Within r2SCAN, ZnO (space group P63mc) with 1.39% Mo occupancy of the Zn sites (5.9×10²⁰ Mo atoms per cm³) (periodic array of neutral dopants, at the undoped r2SCAN lattice, site symmetry 3m, no spin-orbit coupling) (remark: not checked against measurements) is found to have a calculated centroid of the majority-spin Mo d-derived in-gap level, measured from the valence band maximum of 0.82 eV, a calculated bottom of the majority-spin molybdenum d band inside the band gap above the valence-band edge of 0.81 eV, a calculated E_top(Mo d, majority spin, in gap) − E_VBM of 0.82 eV, an occupation of the in-gap Mo d level in the majority-spin channel of 100 % and a localization on Mo of the majority-spin Mo d level in the gap of 69 %.